Simulation summary

formula	case	method	remark	calculated E_LUMO − E_HOMO of the doped cell over the sampled k-points [eV]
AlP (F-43m) with O on 1.56% of the P sites (3.8×10²⁰ cm⁻³)	periodic array of neutral dopants, at the undoped r2SCAN lattice, site symmetry 3m, no spin-orbit coupling	DFT (r2SCAN)	not checked against measurements; other states lie between the host-like edges	0.410
N-doped Si3Ge (P-4m2, 2.08% of Ge sites substituted, 2.5×10²⁰ cm⁻³)	ordered alloy, periodic neutral dopants, undoped r2SCAN lattice parameters, site sym. m, w/o SOC	DFT (r2SCAN)	not checked against measurements; another form is close in energy, and other methods may prefer it; other states lie between the host-like edges	0.447